DFT results

r²SCAN gives MgAl2SiN4 [I-42m] a bulk elastic modulus of 202 GPa.
r2SCAN+rVV10 gives ZnZrO3 (zinc zirconate) [R-3c] a bulk elastic modulus of 198 GPa.
r²SCAN gives ThIrSb [F-43m] a bulk elastic modulus of 129 GPa.
r2SCAN+rVV10 predicts that NaBeP [P4/nmm] has a bulk elastic modulus of 57 GPa.
r2SCAN+U predicts that LiFe2Rh2IrO8 [P43212] has a bulk elastic modulus of 185 GPa.
r²SCAN predicts that RhSbSe [P213] has a bulk elastic modulus of 123 GPa.
r²SCAN gives Sr4Ta3VO12 [I41/a] a bulk elastic modulus of 170 GPa.
r²SCAN predicts that PbThTeO6 [P212121] has a bulk elastic modulus of 121 GPa.
r²SCAN gives Mg2CdIn6Ge3P12 [I222] a bulk elastic modulus of 70 GPa.
r2SCAN+rVV10 predicts that Zn3TeS2 [Cmc21] has a bulk elastic modulus of 69 GPa.
r²SCAN gives Co3B (tricobalt boride) [Cmcm] a bulk elastic modulus of 244 GPa.
r²SCAN predicts that ordered Sr0.5Ca0.5Ta1.5Nb0.5Si4O14 [P1] has a bulk elastic modulus of 81 GPa.
r²SCAN gives Li2CuVSe2S2 [Cmm2] a bulk elastic modulus of 17 GPa.
r²SCAN predicts that Ba3Ru4O12 [Im-3m] has a bulk elastic modulus of 177 GPa.
r2SCAN+rVV10 gives ZrTc2Zn [Fm-3m] a bulk elastic modulus of 189 GPa.
r2SCAN+rVV10 predicts that BiInSnGeTe6 [R3] has a bulk elastic modulus of 25 GPa.
r²SCAN gives Pd2Te [Pnma] a bulk elastic modulus of 111 GPa.
r²SCAN predicts that Li2CuGe [F-43m] has a bulk elastic modulus of 68 GPa.
r2SCAN+rVV10 gives Al4GeSe3S [P1] a bulk elastic modulus of 46 GPa.
r²SCAN gives Zn4(NH2)4ClF3 [Cm] a bulk elastic modulus of 10 GPa.
r²SCAN predicts that Sn5TeS4 [Cc] has a bulk elastic modulus of 20 GPa.
r²SCAN gives CaNd5P2S4 [C2/m] a bulk elastic modulus of 82 GPa.
r²SCAN gives Nb3N4 [Pm-3m] a bulk elastic modulus of 312 GPa.
r²SCAN predicts that Cd2Ga4SiP4S4 [P-4] has a bulk elastic modulus of 64 GPa.